Task: estimate the PBE result for a neutral hafnium vacancy (V$_\text{Hf}$) (site 4 of 5) in Hf$_7$ZrC$_4$N$_4$ (Fmm2, no. 42) (32-atom cell, μ$_i$ = μ$_i$(pure element)) (remark: doubtful: it includes the strain energy of another functional's geometry).
Answer: E$_{form}$ 4.97 eV

Task: estimate the PET-MAD-S 1.6 (machine-learned potential) result for a neutral native copper interstitial (Cu$_\text{i}$) in chalcopyrite CuInSe$_2$ (I$\bar{4}$2d, no. 122) (32-atom cell, μ$_i$ = μ$_i$(pure element)).
Answer: E$_{form}$ 1.38 eV

Q: What does PBE give for TiPdPt$_2$Si$_3$Ge (Pm, no. 6) (remark: doubtful: it includes the strain energy of another functional's geometry)?
A: The energy of mixing ΔE$_{mix}$ (reference states: TiPt$_3$Si$_3$Ge and TiPd$_3$Si$_3$Ge, both in space group Pm) is -6.931 meV atom⁻¹.

Q: What does PBE give for the (100) surface plane of epsilon-Ag$_3$Sn (7.3 Å slab)?
A: The work function is 4.37 eV.

Task: estimate the PBEsol result for the (010) surface plane of PdNiGeSi (Pmc2$_1$, no. 26) (17.8 Å slab).
Answer: work function 4.33 eV

Q: What does PBE give for rhombohedral Al$_4$C$_3$ (R$\bar{3}$m, no. 166)?
A: The computed maximum gap around the Fermi energy is 1.512 eV and the computed ε(lowest unoccupied) − ε(highest occupied) is 1.512 eV.
In the lab, it shows a band gap of 3.0 eV (approximate value).

Q: What does MACE-MPA-0 (machine-learned potential) give for LuSc3S4 (Pm-3m)?
A: The enthalpy of formation is -1.87 eV atom⁻¹.

Q: What does rev-vdW-DF2 give for InSb$_2$Ga$_6$Al$_3$P$_{12}$ (C2, no. 5) (remark: doubtful: it includes the strain energy of another functional's geometry)?
A: The energy of mixing ΔE$_{mix}$ (reference states: InGa$_2$AlP$_4$ and SbGa$_2$AlP$_4$, both in space group Amm2) is 21.43 meV atom⁻¹.

Task: estimate the PBEsol result for a neutral oxygen vacancy (V$_\text{O}$) (next to 1 Ti) in Pb$_2$HfTiO$_6$ (P4mm, no. 99) (40-atom host supercell).
Answer: mean radial displacement of the defect's first coordination shell (positive outward) 0.353 angstrom and largest host-atom relaxation distance 0.353 angstrom

Q: What does PBE+rVV10L give for the (110) surface plane of bcc Au (6.9 Å slab) (remark: doubtful: it includes the strain energy of another functional's geometry)?
A: The E$_{surf}$ is 1.07 J/m2.
In the lab, Au (Fm-3m) shows a mean surface energy of 1.41 J/m² (near melting point).

Q: What does PBE give for Co substituting for Si (next to 2 C) in Si3C (P-4m2) (1 in 24)?
A: The D(E) averaged from about 0.4 eV below to about 0.4 eV above E$_F$ is 0.239 states/eV per atom, the spin polarisation of the electronic states near the Fermi level is -13.07 %, the net μ$_{spin}$ per cell is 1.03 μB and the largest atomic spin magnetic moment is 0.641 μB.

Q: What does r2SCAN give for NbV2SnO8 (Immm)?
A: The mean atomic volume is 11.0 Å³/atom.

Task: estimate the PBE result for a neutral oxygen vacancy (V$_\text{O}$) (next to 1 Al) in ScBi$_2$AlO$_6$ (R3, no. 146) (30-atom cell, μ$_i$ = μ$_i$(pure element)) (remark: doubtful: it includes the strain energy of another functional's geometry).
Answer: E$_{form}$ 4.38 eV

Task: estimate the PBE+D4 result for the (11$\bar{2}$0) surface plane of Ga$_2$NP (R3m, no. 160) (5.3 Å slab) (remark: doubtful: it includes the strain energy of another functional's geometry).
Answer: E$_{surf}$ 1.03 J/m2

Task: estimate the PBE result for the (010) surface plane of PbSi$_2$Ge$_3$ (Imm2, no. 44) (18.4 Å slab).
Answer: work function 4.40 eV

Q: What does PBE give for the (311) surface plane of diamond cubic Si (Fd$\bar{3}$m, no. 227) (9.8 Å thick hydrogen-passivated film)?
A: The surface energy γ relative to the bulk crystal and gas-phase H$_2$ is 0.353 J/m2.

Task: estimate the PET-MAD-S 1.6 (machine-learned potential) result for SnGeSi$_6$C$_8$ (Cm, no. 8).
Answer: enthalpy of formation -0.05 eV atom⁻¹

Task: estimate the PBE result for the (100) surface of Au3In (Pmmn) (4.7 Å film) (remark: doubtful: it includes the strain energy of another functional's geometry).
Answer: E$_{surf}$ 0.70 J/m2

Task: estimate the MACE-MPA-0 (machine-learned potential) result for the (110) surface plane of Fe$_2$CoAl (P4/mmm, no. 123) (3.9 Å slab).
Answer: E$_{surf}$ 1.90 J/m2

Q: What does PBE give for the (11$\bar{2}$0) surface plane of MgCdZnO$_3$ (P3m1, no. 156) (8.4 Å slab)?
A: The E$_{surf}$ is 0.79 J/m2.

Q: What does PBE give for the (110) surface plane of Sc$_2$Ta$_2$GaAs (F222, no. 22) (4.5 Å slab)?
A: The average nearest-neighbor distance ⟨d$_{NN}$⟩ is 2.718 angstrom, the film thickness (nucleus to nucleus) is 3.271 angstrom and the smallest interatomic separation is 2.648 angstrom.

Q: What does rVV10 give for a substitutional antimony impurity at the bismuth site (Sb$_\text{Bi}$) (site 3 of 4) in Bi$_4$Se$_3$Te$_3$ (Cm, no. 8) (on 1 of 12 sublattice sites)?
A: The a-axis lattice constant is 7.534 angstrom, the lattice constant b is 4.349 angstrom, the length of lattice vector c is 20.18 angstrom, the mean dopant-site bond length (CN = 6) is 3.088 angstrom and the relative variation of the volume per atom is -0.438 %.

Q: What does PBEsol give for neutral indium on the aluminum site (In$_\text{Al}$) (site 1 of 2) in Al$_3$In (I4/mmm, no. 139) (36-atom supercell, In-rich conditions) (remark: doubtful: it includes the strain energy of another functional's geometry)?
A: The E$_{form}$ is 0.22 eV.

Q: What does PBEsol give for a slab cut parallel to the (100) plane of CoCuAl (ca. 7 Å thick) (remark: doubtful)?
A: The work function is 4.42 eV.